Calculated properties

According to r2SCAN+rVV10, the WSi2(001)/Pca2_1-Hf0.5Zr0.5O2(001)/WSi2(001) junction in short circuit with Si termination of both electrodes (8 cation planes thick, ordered alloy, tetragonal WSi2 strained to fit the film, abrupt single-domain model, polarization counted from cubic fluorite, planes counted from the interface that the polarization points away from) (remark: not checked against measurements) has an out-of-plane polar cation–anion displacement δz in cation plane 2 of 0.31 Å, an out-of-plane polar cation–anion displacement δz in cation plane 3 of 0.33 Å, an out-of-plane polar cation–anion displacement δz in cation plane 4 of 0.33 Å, an out-of-plane polar cation–anion displacement δz in cation plane 5 of 0.33 Å, an out-of-plane polar cation–anion displacement δz in cation plane 6 of 0.34 Å and an out-of-plane polar cation–anion displacement δz in cation plane 7 of 0.35 Å.
According to r2SCAN+rVV10, a polar Pca2_1 ZrO2(001) slab between the Ta faces of two TaC(111) electrodes shorted together (film: 8 cation layers, electrodes: rock-salt TaC strained to film, model: abrupt and single-domain, P reference: cubic fluorite, layer numbering: from the interface P points away from) (remark: not checked against measurements) has an out-of-plane polar cation–anion displacement δz in cation plane 2 of 0.30 Å, an out-of-plane polar cation–anion displacement δz in cation plane 3 of 0.32 Å, an out-of-plane polar cation–anion displacement δz in cation plane 4 of 0.32 Å, an out-of-plane polar cation–anion displacement δz in cation plane 5 of 0.33 Å, an out-of-plane polar cation–anion displacement δz in cation plane 6 of 0.33 Å and an out-of-plane polar cation–anion displacement δz in cation plane 7 of 0.33 Å.
According to r2SCAN+rVV10, a zero-bias MIM junction of FE Hf0.5Zr0.5O2(001) (Pca2_1) with Mo(110) on both sides (8 cation planes thick, ordered alloy, bcc Mo strained to fit the film, abrupt single-domain model, polarization counted from cubic fluorite, with 1/2 N added for each outermost cation at its top interface, polarized away from the top interface, planes counted from the interface that the polarization points away from) (remark: not checked against measurements) has an out-of-plane polar cation–anion displacement δz in cation plane 2 of 0.28 Å, an out-of-plane polar cation–anion displacement δz in cation plane 3 of 0.29 Å, an out-of-plane polar cation–anion displacement δz in cation plane 4 of 0.29 Å, an out-of-plane polar cation–anion displacement δz in cation plane 5 of 0.29 Å, an out-of-plane polar cation–anion displacement δz in cation plane 6 of 0.30 Å and an out-of-plane polar cation–anion displacement δz in cation plane 7 of 0.29 Å.
At the r2SCAN+rVV10 level, a wurtzite Al0.67Sc0.33N(0001) capacitor with short-circuited Al(111) electrodes (8 cation planes thick, ordered alloy with zigzag chains of the rarer cation, fcc Al strained to fit the film, abrupt single-domain model, with 1/3 N removed for each outermost cation at its top interface, polarized away from the top interface, planes counted from the interface that the polarization points away from) (remark: not checked against measurements) shows an out-of-plane polar cation–anion displacement δz in cation plane 2 of 0.52 Å, an out-of-plane polar cation–anion displacement δz in cation plane 3 of 0.51 Å, an out-of-plane polar cation–anion displacement δz in cation plane 4 of 0.51 Å, an out-of-plane polar cation–anion displacement δz in cation plane 5 of 0.51 Å, an out-of-plane polar cation–anion displacement δz in cation plane 6 of 0.51 Å and an out-of-plane polar cation–anion displacement δz in cation plane 7 of 0.50 Å.
At the r2SCAN+rVV10 level, a zero-bias MIM junction of FE Hf0.5Zr0.5O2(001) (Pca2_1) with W(110) on both sides (8 cation planes thick, ordered alloy, bcc W strained to fit the film, abrupt single-domain model, polarization counted from cubic fluorite, with Ta in place of all the outermost cations and 1/2 O added for each outermost cation at its top interface, polarized toward the top interface, planes counted from the interface that the polarization points away from) (remark: not checked against measurements) shows an out-of-plane polar cation–anion displacement δz in cation plane 2 of 0.26 Å, an out-of-plane polar cation–anion displacement δz in cation plane 3 of 0.28 Å, an out-of-plane polar cation–anion displacement δz in cation plane 4 of 0.28 Å, an out-of-plane polar cation–anion displacement δz in cation plane 5 of 0.28 Å, an out-of-plane polar cation–anion displacement δz in cation plane 6 of 0.29 Å and an out-of-plane polar cation–anion displacement δz in cation plane 7 of 0.29 Å.
At the r2SCAN+rVV10 level, a shorted capacitor of polar (Pca21) Hf0.5Zr0.5O2 (001) between O-ended RuO2(100) electrodes (4 cation planes thick, ordered alloy, rutile RuO2 strained to fit the film, abrupt single-domain model, polarization counted from cubic fluorite, polarity named as it started, planes counted from the interface that the polarization points away from) (remark: not checked against measurements; the film distorted out of its phase) shows an out-of-plane polar cation–anion displacement δz in cation plane 2 of -0.04 Å and an out-of-plane polar cation–anion displacement δz in cation plane 3 of 0.10 Å.
According to r2SCAN+rVV10, the CoSi2(001)/Pca2_1-Hf0.5Zr0.5O2(001)/CoSi2(001) junction in short circuit with Co termination of both electrodes (8 cation planes thick, ordered alloy, fluorite-type CoSi2 strained to fit the film, abrupt single-domain model, polarization counted from cubic fluorite, polarized from bottom to top, with one O vacancy in the outermost layer at the bottom interface, one per 53 Å², neutral cell, planes counted from the interface that the polarization points away from) (remark: not checked against measurements; the electrode is strained by up to 5.1%) has an out-of-plane polar cation–anion displacement δz in cation plane 2 of 0.36 Å, an out-of-plane polar cation–anion displacement δz in cation plane 3 of 0.36 Å, an out-of-plane polar cation–anion displacement δz in cation plane 4 of 0.37 Å, an out-of-plane polar cation–anion displacement δz in cation plane 5 of 0.37 Å, an out-of-plane polar cation–anion displacement δz in cation plane 6 of 0.38 Å and an out-of-plane polar cation–anion displacement δz in cation plane 7 of 0.40 Å.
According to r2SCAN+rVV10, a shorted capacitor of polar (Pca21) Hf0.5Zr0.5O2 (001) between N-ended TaN(111) electrodes (8 cation planes thick, ordered alloy, rock-salt TaN strained to fit the film, abrupt single-domain model, polarization counted from cubic fluorite, polarity named as it started, planes counted from the interface that the polarization points away from) (remark: not checked against measurements; the film didn't stay uniform, so its phase and any polarization are only the starting ones; an electrode reconstructed) has an out-of-plane polar cation–anion displacement δz in cation plane 2 of 0.53 Å, an out-of-plane polar cation–anion displacement δz in cation plane 3 of 0.54 Å, an out-of-plane polar cation–anion displacement δz in cation plane 4 of 0.55 Å, an out-of-plane polar cation–anion displacement δz in cation plane 5 of 0.55 Å, an out-of-plane polar cation–anion displacement δz in cation plane 6 of 0.56 Å and an out-of-plane polar cation–anion displacement δz in cation plane 7 of 0.56 Å.
At the r2SCAN+rVV10 level, a shorted capacitor of polar (Pca21) ZrO2 (001) between Mo-ended MoN(0001) electrodes (8 cation planes thick, NiAs-type MoN strained to fit the film, abrupt single-domain model, polarization counted from cubic fluorite, planes counted from the interface that the polarization points away from) (remark: not checked against measurements; the electrode is strained by up to 7.6%) shows an out-of-plane polar cation–anion displacement δz in cation plane 2 of 0.32 Å, an out-of-plane polar cation–anion displacement δz in cation plane 3 of 0.33 Å, an out-of-plane polar cation–anion displacement δz in cation plane 4 of 0.33 Å, an out-of-plane polar cation–anion displacement δz in cation plane 5 of 0.34 Å, an out-of-plane polar cation–anion displacement δz in cation plane 6 of 0.34 Å and an out-of-plane polar cation–anion displacement δz in cation plane 7 of 0.34 Å.
At the r2SCAN+rVV10 level, a polar Pca2_1 Hf0.5Zr0.5O2(001) slab between the Ti faces of two TiN(111) electrodes shorted together (8 cation planes thick, ordered alloy, rock-salt TiN strained to fit the film, abrupt single-domain model, polarization counted from cubic fluorite, with 1/2 N added for each outermost cation at its top interface, polarized away from the top interface, planes counted from the interface that the polarization points away from) (remark: not checked against measurements; the film became distorted at an interface) shows an out-of-plane polar cation–anion displacement δz in cation plane 2 of 0.23 Å, an out-of-plane polar cation–anion displacement δz in cation plane 3 of 0.25 Å, an out-of-plane polar cation–anion displacement δz in cation plane 4 of 0.25 Å, an out-of-plane polar cation–anion displacement δz in cation plane 5 of 0.25 Å, an out-of-plane polar cation–anion displacement δz in cation plane 6 of 0.25 Å and an out-of-plane polar cation–anion displacement δz in cation plane 7 of 0.17 Å.
At the r2SCAN+rVV10 level, a shorted capacitor of polar (Pca21) ZrO2 (001) between VO2-ended SrVO3(001) electrodes (8 cation planes thick, cubic perovskite SrVO3 strained to fit the film, abrupt single-domain model, polarization counted from cubic fluorite, planes counted from the interface that the polarization points away from) (remark: not checked against measurements; the electrode is strained by up to 6.3%; an electrode reconstructed) shows an out-of-plane polar cation–anion displacement δz in cation plane 2 of 0.36 Å, an out-of-plane polar cation–anion displacement δz in cation plane 3 of 0.36 Å, an out-of-plane polar cation–anion displacement δz in cation plane 4 of 0.36 Å, an out-of-plane polar cation–anion displacement δz in cation plane 5 of 0.36 Å, an out-of-plane polar cation–anion displacement δz in cation plane 6 of 0.37 Å and an out-of-plane polar cation–anion displacement δz in cation plane 7 of 0.39 Å.
According to r2SCAN+rVV10, a zero-bias MIM junction of FE Hf0.5Zr0.5O2(001) (Pca2_1) with Rh(111) on both sides (abrupt monodomain MFM stack, ordered alloy of 8 cation layers, fcc Rh strained to the ferroelectric's lattice, P with respect to cubic fluorite, layers numbered from tail to head of P) (remark: not checked against measurements; the electrode is strained by up to 5.4%) has an out-of-plane polar cation–anion displacement δz in cation plane 2 of 0.30 Å, an out-of-plane polar cation–anion displacement δz in cation plane 3 of 0.31 Å, an out-of-plane polar cation–anion displacement δz in cation plane 4 of 0.31 Å, an out-of-plane polar cation–anion displacement δz in cation plane 5 of 0.32 Å, an out-of-plane polar cation–anion displacement δz in cation plane 6 of 0.32 Å and an out-of-plane polar cation–anion displacement δz in cation plane 7 of 0.34 Å.